At the r²SCAN level, magnesia (space group Fm-3m) (stretched along [100], otherwise unconstrained) shows a lateral strain in the [010] direction at 1% elongation of -0.2 %, a lateral strain in the [010] direction at 2.5% elongation of -0.5 %, a lateral strain in the [010] direction at 5% elongation of -1.0 %, a lateral strain in the [010] direction at 7.5% elongation of -1.5 % and a lateral strain in the [010] direction at 10% elongation of -1.9 %. According to r2SCAN+rVV10, the reaction F* + RuO4 → RuO4F* (bound by one of its O in the place of that F) on non-crystalline Si3N4 with areal densities of 4.3 F and 4.3 NH per square nanometre (surface cell area 1.16 nm²) (remark: one patch of a glass that a learned potential made; the slab has a lower form) has a Bader charge on the reacting Si atom in the transition state of 3.25 e, a Bader charge on the reacting F atom in the transition state of -0.75 e, a Bader charge on the reacting Ru atom in the transition state of 2.40 e and a Bader charge on the reacting O atom in the transition state of -1.25 e. At the ωB97M-V/C-PCM//B3LYP-D4 level, the H3PO4-assisted Si-O hydrolysis step in aqueous etching of SiO2 (modeled by the Si(OSiH3)2Cl-OSiH3 cluster) (with 3 extra explicit water molecules and 1 M etchant, via an associative route) (remark: this method missed its lab check; in ωB97M-V/SMD it lies below a neighboring minimum, so is no barrier from that side) shows a Gibbs free energy of TS3 (2 H transfers) relative to the separated reactants at 25 °C of 60.9 kJ/mol and a TS4 Gibbs energy ΔG referenced to the separate reactants at 25 °C (Si–O bond rupture) of 57.1 kJ/mol. According to RPBE//rev-vdW-DF2, MoCl4 on O-precovered Mo(110) (6.2 O/nm²) (supercell area of 1.12 nm²) (remark: the same calculation in rev-vdW-DF2 missed its lab check on clean surfaces; the layer rearranges into a higher form than its reference, and a lower one may exist; it may split as it lands) has a surface binding energy of the adsorbate, E_b (negative if bound) of -2.40 eV.